DFT results

compound & space group & functional & E_form [eV atom⁻¹] \\
\hline
TiCdBi₂O₆ & R3, no. 146 & HSE06 & -1.72 \\